Ir3Ge7 (Im-3m): theory against experiment

Band gap: calculated: PBE 0.00 eV; LAK 0.00 eV; PBEsol 0.00 eV; r2SCAN 0.00 eV | expt.: 0 eV (a metal, no gap)
Lattice constant a: calculated: r2SCAN 8.708 Å | expt.: 8.735 Å (D8f); 8.752 Å (Ir3Sn7 type)